First-principles data

Within ωB97X-D3(BJ), gaseous Mo(vinyl)F5 (name: pentafluoro(vinyl)molybdenum) is found to have a widest angle at molybdenum between two Mo–F bonds of 139 deg.